Simulation summary

## LiBePS$_{4}$ [No. 82]
PBEsol results
ε$_{s}$: 7

## half-Heusler TiCoSb, under biaxial strain of -1.2% in the (001) plane
PBEsol results
ε$_{s}$: 30

## BaPb$_{3}$F$_{8}$ [No. 221]
PBEsol results
remark: doubtful
ε$_{s}$: 30

## Y$_{2}$ScGaN$_{4}$ [No. 166]
PBEsol results
ε$_{s}$: 57